Calculated properties

Within TASK on r2SCAN+rVV10 geometries, R3m γ-InSe with 2% Ge_In (Ge concentration 3.4×10²⁰ cm⁻³) (bulk layered, fixed cell of the undoped crystal (r2SCAN+rVV10), periodic neutral dopants, upper-half site (along z) with 3 Se and 1 In nearest neighbors, 3m site, SOC excluded) (remark: not checked against measurements; another form is close in energy, and other methods may prefer it) is found to have a calculated mean energy of the majority-spin impurity band in the gap (above the valence band edge) of 1.05 eV, a calculated bottom of the majority-spin impurity band in the gap (above the valence band edge) of 0.94 eV, a calculated top of the majority-spin impurity band in the gap (above the valence band edge) of 1.07 eV, a filling of the majority-spin impurity band in the gap of 100 %, a share on Ge of the majority-spin impurity band in the gap of 23 % and a share on Ge's neighbors of the majority-spin impurity band in the gap of 48 %. Within PBEsol on HSE06 geometries, W on Hf's site next to Zr on Hf's site in monoclinic HfO2 (P21/c) (charge +1, spin 1/2, about C1 symmetry, nucleus: W with 7 O at 1.91 to 2.21 Å, part of the defect and with the most spin) (remark: transition-metal guests' couplings missed their lab check; much of the isotropic part may be the PAW potential's error; the PAW potential made test molecules' isotropic parts too large; the orbital term is left out, and may be large; the isotropic part lacks core polarization) is found to have an isotropic ¹⁸³W hyperfine coupling a of -110 MHz. Within DFT-LDA, Se-doped wurtzite Zn0.67Mg0.33O (4.17% anion substitution) (unstressed single-domain crystal, disorder represented by a single Zn32Mg16O46Se2 quasirandom cell) (remark: not checked against measurements) is found to have a piezoelectric constant e33 of 1.50 C/m², a piezoelectric constant e31 of -0.64 C/m², a piezoelectric constant e15 of -0.48 C/m² and a piezoelectric constant e31,f of a clamped film of -1.48 C/m². Hf on Ti's site in amorphous Ti38B25N37 (mean over sites) was studied in r2SCAN meta-GGA (remark: not checked against measurements; a learned potential made the glass), where its substitution energy (against bulk Hf and bulk Ti) equals 0.33 eV. β-Ga2O3 (C2/m) with 8.33% P occupancy of the Ga sublattice (N_P = 3.2×10²¹ cm⁻³) (periodically repeated neutral dopants, site with 4 O neighbors and point symmetry m, r2SCAN lattice constants of the pristine host, no SOC) was studied in r2SCAN meta-GGA (remark: not checked against measurements; another form is close in energy, and other methods may prefer it), where its calculated mean energy of the P p level in the gap (above the valence band edge) equals 1.88 eV, its calculated bottom of the P p level in the gap (above the valence band edge) equals 1.57 eV, its calculated top of the P p level in the gap (above the valence band edge) equals 2.08 eV, its filling of the P p level in the gap equals 100 % and its share on P of the P p level in the gap equals 32 %. Interstitial B in Ta4N5 (I4/m) (under 1 bar each of B2H6 and H2, if no compound forms) was studied in RPBE on rescaled r2SCAN geometries (remark: not checked against measurements), where its log10 of the solubility in B atoms per host atom (100 °C) equals -34.8, its log10 of the solubility in B atoms per host atom (400 °C) equals -17.2 and its log10 of the solubility in B atoms per host atom (800 °C) equals -8.9. Within r2SCAN+rVV10, F_S in free-standing monolayer 2H-MoS2 under 2% biaxial compressive strain (remark: a lower bound, as the guest's own compounds aren't counted; not checked against measurements) is found to have a formation energy when neutral (Mo-rich, with F from F2 gas) of -2.12 eV and a formation energy when neutral (S-rich, with F from F2 gas) of -0.76 eV. Within DFT (PBEsol), the band of the bend of OH bonded to Si (mixed with the Si-O stretch of OH bonded to Si; motion of the slab's own bonds; the lower in wavenumber of 2 such; 4 modes per cell) at the reacting site before the step O-MoOCl3* + NH3 → O-MoOCl2(NH2)* + HCl (earlier: MoOCl4 binds at O-H and loses Cl as HCl) on α-cristobalite SiO2(101) with 4.9 single silanols per nm² (1.6 nm² cell) (remark: not checked against measurements; rough, from few k-points) is found to have an infrared intensity (per cell, summed over both in-plane directions) of 490 km/mol. Within r2SCAN+rVV10, the reaction H(surface) + 1/2 Cl2(g) → Cl(surface) + 1/2 H2(g) on 4H-SiC(0001) with a full H monolayer on the surface Si atoms, after 1.0 nm⁻² of the H have been replaced by Cl (surface area of 0.98 nm² per cell) (remark: this method missed its lab check on metals; on the hexagonally stacked one of this polytype's two terraces) is found to have a mean reaction energy (from zero up to this coverage) of -1.95 eV. a Si dangling bond (backed by three Si) with added OH near the interface of HfSiO4 on Si(001) (0.7 Å into the Si from interface 1, the upper (001) face of Si against HfSiO4) was studied in r2SCAN meta-GGA (remark: one site in one model; the site was built around H, so may be tight; a lower structure may be missing; its depth differs with its charge; not checked against measurements), where its passivation reaction energy (negative if exothermic) exchanging atoms with O2 molecules and H2 molecules (Fermi level at mid-gap of Si) equals -4.13 eV and its passivation reaction energy (negative if exothermic) from H2O, releasing 1/2 H2 (Fermi level at mid-gap of Si) equals -1.64 eV. Within optB88-vdW//rev-vdW-DF2, SiCl4 on the N(CH3)2-modified TaSi2(10-12) slab (silicon termination, initial N(CH3)2 surface density 3.9 per nm²) (in-plane cell area 1.53 nm²) (remark: the same calculation in rev-vdW-DF2 missed its lab check on clean surfaces) is found to have an adsorption energy (negative if bound) of -0.54 eV and a change in adsorption energy from the clean surface (positive if weaker) of -0.01 eV. Within r2SCAN+rVV10, a freestanding (100)-oriented ZrO2 thin film 6 cation layers thick, cut from the ferroelectric orthorhombic Pca2_1 phase (polar c axis, 1 × (3 O → 2 N) per 26 Å² cell on each surface) (remark: not checked against measurements) is found to have a spacing between cation layers 1 and 2 (counted from the surface, mean of both faces) of 2.486 Å, a spacing between cation layers 2 and 3 (counted from the surface, mean of both faces) of 2.606 Å and a spacing between cation layers 3 and 4 (counted from the surface, mean of both faces) of 2.642 Å. Within DFT (PBEsol), randomly placed Co vacancies in Co2Si (Pnma) (3.1 per 100 lattice sites, or 5% of the Co sites, begun with parallel moments) (remark: any ferromagnetism of this host is weak, and may not be real) is found to have a density of states at the Fermi level of 0.87 states/(eV atom). An O atom (bonded to 2 Ga and 1 Zn; 3.37 Å from the defect) at an O vacancy with one H 2.2 Å away (charge -1; as H on metal; the missing O was bonded to 2 Ga and 1 Zn; the metals nearest to the vacant site are Ga at 1.6 Å, Zn at 1.7 Å, Ga at 2.7 Å, Zn at 3.1 Å and Zn at 3.2 Å) in amorphous multicomponent oxide with In, Ga and Zn cations in a mole ratio of 1:1:2 was studied in LAK on r2SCAN geometries (remark: such values missed their lab check; a learned potential made the glass; metals trap two of the electrons, and in HSE06 such forms are almost never as stable as charge +1; includes a lasting rearrangement of the glass), where its quadrupole coupling C_Q of ¹⁷O equals 4.83 MHz. Within r2SCAN on HSE06 geometries, the Zn–Mg complex (ZnGa–MgGa) in monoclinic gallium(III) oxide (charge -1, spin 1/2, on the Ga site with 4 O at a mean 1.84 Å and the Ga site with 6 O at a mean 2.00 Å, about C1 symmetry, nucleus: O with 3 Ga at 1.86 to 1.99 Å, 2.53 Å from the atom with the most spin) is found to have a quadrupole coupling eQVzz/h of ¹⁷O of 3.04 MHz and a net spin on the atom (in its Voronoi cell) of 0.149 electrons. a one-layer GaInS2Se sheet isostructural with α-In2Se3, atomic layers S-Ga-Se-In-S counted from the bottom (ref. polar phase with the 4-coordinated metal on the bottom, reversed-polarization state, fully relaxed lattice) was studied in r2SCAN+rVV10 (remark: not checked against measurements), where its energy relative to the polar form equals 409.77 meV per 5-atom cell. Within rev-vdW-DF2, the decomposition of surface-bound CHCHCHCHC to surface-bound CCHCHCHC and hydrogen adatom on Pt(111) (remark: this method missed its lab check) is found to have an activation barrier from the adsorbed reactant of 0.60 eV. extra O atom at an interstitial site near the amorphous Al2O3/amorphous In3GaZn2O8 interface (d = 3.4 Å from interface 2 (a-In3GaZn2O8 side), In_1O_1Zn_1 neighbour shell at q = 0, In_1Zn_2 at q = -2) was studied in r2SCAN meta-GGA (remark: one site in one model; shallow levels aren't counted; the defect moves or rebonds away from this site; its depth differs with its charge), where its stable charge with the Fermi level at the VBM of amorphous In3GaZn2O8 equals 0.00 e and its stable charge with the Fermi level at the CBM of amorphous In3GaZn2O8 equals -2 e. Within r2SCAN+rVV10 on rev-vdW-DF2 geometries, an ordered monolayer of the alcohol C18H38O (R-OH → RO* + H*, R = octadecyl, H* on a surface anion) on bare tetragonal SrTiO3(001), SrO-ended (remark: this kind of calculation missed its lab check) is found to have a packing density with the lowest energy per molecule (out of 3.3 and 4.95) of 3.30 molecules/nm². Within B3LYP-D4/C-PCM, the first transition state in the aqueous oxidation of the Si-Si bond of SiF3-SiH2CH3 (a cluster model of carbon-doped silicon) by H2O2 (3 further explicit waters, etchant at 1 mol/L, multistep oxidation; at this point: Si-O forms and H transfer) is found to have a Si-Si distance (bond to the leaving group) of 2.359 Å, a magnitude of the imaginary frequency of 454 cm-1, a Si-O distance (forming bond) of 1.897 Å and an angle between the forming bond and the bond to the leaving group of 88 degrees. chlorine interstitial (Cl_i) in amorphous In-Zn oxide with In:Zn = 1:1 was studied in DD-PBE0 (remark: a learned potential made the glass; not checked against measurements; a lower hop is often missed; one hop doesn't show how mobile it is), where its standard deviation over sites of the lowest single-hop barrier (charge -1, Cl moves to another place) equals 0.69 eV. An In atom (neighbours O at 2.07, 2.11, 2.15, 2.15 and 2.16 Å; nearest metal Ga at 3.03 Å; 2.21 Å from the defect) at an O vacancy (charge +2; the missing O was bonded to 4 In; nearest metals In at 2.2 Å, In at 2.4 Å, In at 2.6 Å, In at 2.7 Å and In at 3.5 Å) in a-In-Ga-O (cation ratio In:Ga = 2:1) was studied in HSE06 on r2SCAN geometries (remark: such values missed their lab check, which had only other elements; a learned potential made the glass), where its quadrupole coupling C_Q of ¹¹⁵In equals 294 MHz and its field-gradient asymmetry η equals 0.68. Within RPBE ΔSCF on r2SCAN+rVV10 geometries, an O atom (bonded to C and Si, and to Al of the surface) of intact adsorbed Si(OEt)4 on bare Al(111) (coverage 0.91 per nm²) (remark: not checked against measurements) is found to have a core-level O 1s binding-energy shift (relative to O bonded to C and Si in gaseous Si(OEt)4, after adding the adsorbate-free surface's work function) of 0.00 eV. Within HSE06 hybrid DFT, a vacancy of Sc in cubic Sc2O3 (Ia-3) (on the Sc site with 6 O neighbours at a mean 2.12 Å, net spin 0 μB at charge +1 and 1 μB at charge 0) (remark: the spin is unsure; may be a broken-symmetry spin state; such values missed their lab check) is found to have a relaxation energy (charge +1, from the geometry of charge 0) of 0.94 eV, a Huang Rhys factor (charge +1, from the geometry of charge 0) of 19, an effective phonon energy (charge +1, along the +1/0 configuration coordinate) of 42 meV, a relaxation energy (charge 0, from the geometry of charge +1) of 1.28 eV, a Huang Rhys factor (charge 0, from the geometry of charge +1) of 24 and an effective phonon energy (charge 0, along the +1/0 configuration coordinate) of 48 meV.